amorphous HfO2 surface bearing 6.7 OH groups per nm², reaction O-H* + Hf(NMe2)4 → O-Hf(NMe2)3* + HNMe2 (Hf(NMe2)4 = tetrakis(dimethylamido)hafnium) at a full inhibitor layer of isopropanol (bound by iPrOH + OH* → C3H7O* + H2O; 5.0 per nm²), 1.19 nm² supercell, gas pressure 10 Pa; transition-state theory on optB88-vdW//r²SCAN+rVV10 (remark: not checked against measurements; from a constrained structure, not a true saddle; one patch of a glass that a learned potential made; with estimated vibrations); log10 of the rate constant of the reaction from the adsorbed state in s⁻¹ (250 °C) -32.5